First-principles data

AuNiHf<sub>2</sub> (P4mm, tetragonal), fixed Ti<sub>2</sub>NiAu cell
functional: r2SCAN-L
N(E) within ~0.2 eV of E<sub>F</sub>: 0.505 states/eV per atom
average Fermi velocity: 4.506 10⁵ m/s

Ba3Au2Zn2As4 (P-3m1)
functional: hybrid DFT (HSE06)
lowest optical phonon frequency at Γ (imaginary shown as negative): 35.11 cm-1

Cu<sub>2</sub>ScYGe<sub>2</sub> (P3m1, trigonal), fixed YScAu<sub>2</sub>Ge<sub>2</sub> cell
functional: SevenNet-l3i5 (machine-learned potential)
lowest optical phonon frequency at Γ (imaginary shown as negative): 68.91 cm-1

HgLaPO (P4/nmm, tetragonal)
functional: hybrid DFT (HSE06)
lowest optical phonon frequency at Γ (imaginary shown as negative): 28.78 cm-1